First-principles data

We ran SCAN on ordered Hf0.75Ti0.25N [Cmmm] and found that its electronic density of states near the Fermi level (within about 0.4 eV) is 0.362 states/eV per atom.

When the Ti-Ru-Co-Cu compound Ti3RuCoCu [P4mm] is calculated with GGA-PBEsol, the electronic density of states near the Fermi level (within about 0.4 eV) is 0.931 states/eV per atom.

We ran WC on the neutral Al_Pt defect in Ru-Pt-Ni-Al compound Ru2Pt2NiAl5 [P4/mmm] (simulation box of 40 atoms) and found that its electronic density of states near the Fermi level (within about 0.4 eV) is 0.390 states/eV per atom.

We ran GGA-PBEsol on the neutral H_i defect in ordered W0.375Mo0.625 [P4mm] (simulation box of 32 atoms) and found that its electronic density of states near the Fermi level (within about 0.4 eV) is 0.618 states/eV per atom.

When a neutral Mg vacancy (site 4 of 5) in CaMg14Hf [P4/mmm] (32-atom cell) is calculated with LAK, the electronic density of states near the Fermi level (within about 0.4 eV) is 0.528 states/eV per atom.

When the Mn-Pd-Ag-Au compound Mn2Pd3Ag5Au [Cm] is calculated with r2SCAN meta-GGA, the electronic density of states near the Fermi level (within about 0.4 eV) is 0.346 states/eV per atom, the spin polarization around the Fermi energy is -19.40 %, the largest on-site spin moment is 4.410 μ_B and the Mn2Pd3Au6–Mn2Pd3Ag6 mixing energy (C2/m endmembers as reference) is -4.545 meV/atom.

We ran DFT-LDA on Ni substituting for Ir (next to 6 Ir, 4 Mg and 4 Zr) in MgZr2Ir3 [P4/mmm] (1 in 12) and found that its electronic density of states near the Fermi level (within about 0.4 eV) is 0.566 states/eV per atom.

We ran HSE06 hybrid DFT on the Ti-Pd compound Ti2Pd3 [C2/m] and found that its electronic density of states near the Fermi level (within about 0.4 eV) is 0.517 states/eV per atom.

When the Ir-Rh compound Ir4Rh [R-3m] is calculated with SOGGA, the electronic density of states near the Fermi level (within about 0.4 eV) is 1.037 states/eV per atom.

We ran r2SCAN+SOC on the Zr-Au-Ag compound Zr2AuAg [I4/mmm] and found that its electronic density of states near the Fermi level (within about 0.4 eV) is 0.936 states/eV per atom.

When Ti3Zn2Ga [C2/m] is calculated with GGA-PBEsol, the electronic density of states near the Fermi level (within about 0.4 eV) is 0.889 states/eV per atom.

When In substituting for Sn (site 2 of 5) in Sn5Ge7 [Cm] (1 in 10) is calculated with GGA-PBEsol, the electronic density of states near the Fermi level (within about 0.4 eV) is 0.156 states/eV per atom.

When ZrRu2Ge2 [I4/mmm] is calculated with AM05, the electronic density of states near the Fermi level (within about 0.4 eV) is 0.496 states/eV per atom.

When the neutral Mn_Ni defect (site 3 of 3) in Mn-Fe-Ni compound Mn2Fe3Ni5 [P2/m] (simulation box of 30 atoms) is calculated with r2SCAN meta-GGA (remark: doubtful: the cells may be in different spin or electronic states, so their differences needn't come from the stated change), the electronic density of states near the Fermi level (within about 0.4 eV) is 0.662 states/eV per atom.

When CaAu6Si2 (calcium gold silicide) [P4/mmm] is calculated with r2SCAN+SOC, the electronic density of states near the Fermi level (within about 0.4 eV) is 0.290 states/eV per atom.

When the neutral Fe_P defect in YFe2GeP [I4mm] (simulation box of 25 atoms) is calculated with r2SCAN meta-GGA (remark: doubtful: the cells may be in different spin or electronic states, so their differences needn't come from the stated change), the electronic density of states near the Fermi level (within about 0.4 eV) is 0.599 states/eV per atom.

We ran HSE06 hybrid DFT on Cu2AlS3 (copper aluminum sulfide) [Cc] and found that its electronic density of states near the Fermi level (within about 0.4 eV) is 0.390 states/eV per atom.

We ran r2SCAN meta-GGA on Ta substituting for Sc in ScZrCoZn [F-43m] (1 in 8) and found that its electronic density of states near the Fermi level (within about 0.4 eV) is 0.582 states/eV per atom, its spin polarization around the Fermi energy is 27.21 %, its total magnetization of the cell is 5.974 μ_B and its largest on-site spin moment is 1.665 μ_B.

When a neutral N interstitial in ScZr6N8 [Fm-3m] (30-atom cell) is calculated with r2SCAN+D3(BJ)-ATM, the electronic density of states near the Fermi level (within about 0.4 eV) is 0.179 states/eV per atom.

We ran GGA-PBEsol on Sn2Pb3Se5S [C2/m] and found that its electronic density of states near the Fermi level (within about 0.4 eV) is 0.322 states/eV per atom.

When the neutral O_i defect in LaCoGeN [P4/nmm] (simulation box of 32 atoms) is calculated with GGA-PBEsol, the electronic density of states near the Fermi level (within about 0.4 eV) is 0.423 states/eV per atom.

We ran HSE06 hybrid DFT on the Mo-Sc-Co compound Mo3ScCo8 [P1] (near configuration) and found that its electronic density of states near the Fermi level (within about 0.4 eV) is 0.501 states/eV per atom, its spin polarization around the Fermi energy is 15.35 %, its total magnetization of the cell is 29.24 μ_B and its largest on-site spin moment is 2.011 μ_B.

When the Mn_Si defect in nickel monosilicide [Pmmn] (1 of 16 replaced) is calculated with r2SCAN meta-GGA, the electronic density of states near the Fermi level (within about 0.4 eV) is 0.234 states/eV per atom, the spin polarization around the Fermi energy is -5.24 %, the total magnetization of the cell is 4.493 μ_B and the largest on-site spin moment is 3.767 μ_B.

When a neutral Li vacancy in LiIr2AgO6 [R3] (40-atom cell) is calculated with r2SCAN meta-GGA, the electronic density of states near the Fermi level (within about 0.4 eV) is 0.671 states/eV per atom.

We ran GGA-PBEsol on the Hf_Zr defect in Sc-Zr-Al compound ScZr2Al [P4/mmm] (dopant: Hf, 25%) and found that its electronic density of states near the Fermi level (within about 0.4 eV) is 0.925 states/eV per atom.

When the neutral V_Cu defect in Ca-Cu-Zn compound CaCu2Zn3 [P6/mmm] (simulation box of 36 atoms) is calculated with WC, the electronic density of states near the Fermi level (within about 0.4 eV) is 0.444 states/eV per atom.

When the neutral Fe_Ga defect in Fe6Ga2B (iron gallium boride) [P31m] (simulation box of 27 atoms) is calculated with HSE06 hybrid DFT, the electronic density of states near the Fermi level (within about 0.4 eV) is 0.272 states/eV per atom, the spin polarization around the Fermi energy is -53.76 %, the total magnetization of the cell is 51.49 μ_B and the largest on-site spin moment is 3.141 μ_B.

When Sr2Ca6Ir [Fm-3m] is calculated with r2SCAN meta-GGA, the electronic density of states near the Fermi level (within about 0.4 eV) is 0.867 states/eV per atom.

We ran r2SCAN+SOC on the Hf_Ta defect in ordered Ta0.5Nb0.5Ru3 [I4/mmm] (1 of 4 replaced) and found that its electronic density of states near the Fermi level (within about 0.4 eV) is 1.102 states/eV per atom.

We ran GGA-PBEsol on the Co_Fe defect (site 1 of 4) in Sc-Fe-Ga compound Sc3Fe8Ga [Cm] (1 of 24 replaced) (remark: doubtful: it relaxed to a cell whose proportions differ from the given one's by over 8%) and found that its electronic density of states near the Fermi level (within about 0.4 eV) is 0.846 states/eV per atom, its spin polarization around the Fermi energy is -6.08 %, its total magnetization of the cell is 33.47 μ_B and its largest on-site spin moment is 1.731 μ_B.

We ran MS-PBEl on Ca5Ge3 (calcium germanide) [I4/mcm] and found that its electronic density of states near the Fermi level (within about 0.4 eV) is 0.491 states/eV per atom.

We ran rVV10 on Sb substituting for Te (site 3 of 3) in Pt5Se7Te3 [P1] (1 in 6) and found that its electronic density of states near the Fermi level (within about 0.4 eV) is 0.317 states/eV per atom.